Task: estimate the PBEsol+DMFT result for monoclinic MnCo4Pt (space group P2/m, monoclinic).
Answer: largest lasting moment of a d shell in the paramagnet 3.548 μB and largest instantaneous moment of a d shell 3.713 μB

Task: estimate the r2SCAN result for cubic NbRh4Al (space group F-43m, cubic).
Answer: density 9.680 g/cm³, mean distance to the nearest neighbour 2.663 Å, lattice constant a 7.145 Å and mean distance from the Rh site to its 6 nearest neighbours 2.526 Å

Task: estimate the r²SCAN+D3(BJ) result for monoclinic C2H4Bi4 (space group Cc, monoclinic).
Answer: electron effective mass 0.51 electron masses

Q: What does PBE0@PBE give for rhombohedral Y4HfZr3O14 (space group R-3m, rhombohedral) (-3% biaxial strain in the (0001) plane)?
A: The computed band gap is 5.22 eV.

Q: What does r2SCAN give for monoclinic Ba2N6BrCl (space group Pm, monoclinic)?
A: The volume is 20.1 Å³ per atom.

Task: estimate the PET-OMAD-S (machine-learned potential) result for TaV3Cu2 (space group P-1).
Answer: formation energy 0.07 eV per atom

Q: What does PET-OMAD-S+D3(BJ) (machine-learned potential) give for tetragonal Na2HgGeS4 (space group I-42m, tetragonal) (remark: without LO-TO splitting)?
A: The highest zone-center phonon is 398 cm⁻¹.

Q: What does SOGGA give for orthorhombic NbV2Pb6 (space group C222, orthorhombic)?
A: The magnetic moment is 0.43 μB per atom.

Task: estimate the LDA result for hexagonal YRu3B2 (space group P6/mmm, hexagonal).
Answer: density of states within about 0.2 eV of the Fermi level 0.576 states/eV per atom

Task: estimate the PET-OMat-S+D3(BJ) (machine-learned potential) result for triclinic C24H22N2O4 (space group P-1, triclinic) (at 1.5 GPa).
Answer: lowest optical phonon at the zone centre (negative if imaginary) 51.47 cm⁻¹

Task: estimate the OFR2 result for B2 CoGa (space group Pm-3m, cubic) (-0.75% biaxial strain in the (111) plane).
Answer: computed band gap 0.00 eV

Q: What does HSE06+BSE give for trigonal ytterbium oxysulfide (space group P-3m1, trigonal) (at 6 GPa)?
A: The refractive index at 589 nm with excitons is 2.332.

Task: estimate the PBEsol result for hexagonal Ta2V3N5 (space group P-6m2, hexagonal).
Answer: density of states within about 0.2 eV of the Fermi level 0.113 states/eV per atom

Q: What does DD-r²SCANH give for monoclinic Ge4Se3Te (space group Pm, monoclinic) (-1.6% uniaxial strain along [010])?
A: The computed smallest direct gap is 1.184 eV.

Q: What does r2SCAN give for rhombohedral Al2Co3 (space group R-3m, rhombohedral)?
A: The magnetic moment is 0.84 μB per atom.

Task: estimate the r²SCAN+D3(BJ) result for monoclinic C5H8F4N2O (space group C2/c, monoclinic) (at 1 GPa).
Answer: computed band gap 4.85 eV